Relaxed structures from a DFT study of the gas-phase protolysis Mo(NH2)2Cl3 + NH3 → Mo(NH2)3Cl2 + HCl

They can include metastable forms and fragments. Learned potentials proposed many of the starting structures.

A free molecule (3 Cl, 4 H, 1 Mo and 2 N atoms, doublet), relaxed in ωB97X-D3(BJ):
10
pbc="F F F"
Mo 0.368 -0.393 -0.11
Cl -1.509 -1.395 -0.986
Cl 1.864 -1.989 -0.556
Cl 1.754 1.134 0.912
N -0.562 -0.439 1.552
H -1.491 -0.827 1.638
H -0.273 0.117 2.346
N 0.06 0.974 -1.402
H 0.504 1.88 -1.344
H -0.715 0.937 -2.05

A free molecule (2 Cl, 6 H, 1 Mo and 3 N atoms, doublet), relaxed in ωB97X-D3(BJ):
12
pbc="F F F"
Mo -0.001 -0.022 -0.021
Cl -1.696 1.418 -0.734
Cl 1.729 -0.79 1.346
N -0.072 -1.367 -1.332
H -0.653 -2.192 -1.256
H 0.467 -1.341 -2.189
N -1.137 -0.357 1.493
H -0.759 -0.694 2.368
H -2.021 0.124 1.603
N 1.193 1.419 -0.456
H 0.843 2.306 -0.796
H 2.106 1.495 -0.026

The reactants' complex (3 Cl, 7 H, 1 Mo and 3 N atoms, doublet), relaxed in ωB97X-D3(BJ):
14
pbc="F F F"
Mo -0.205 0.168 0.247
Cl -0.059 1.782 -1.447
Cl 0.22 -1.897 1.274
Cl 1.147 1.414 1.794
N -1.658 0.812 1.264
H -2.629 0.6 1.075
H -1.518 1.415 2.064
N -1.145 -0.861 -1.048
H -1.431 -0.495 -1.95
H -1.326 -1.854 -0.947
N 1.906 -0.235 -0.509
H 1.938 -0.836 -1.327
H 2.331 0.659 -0.736
H 2.429 -0.67 0.244
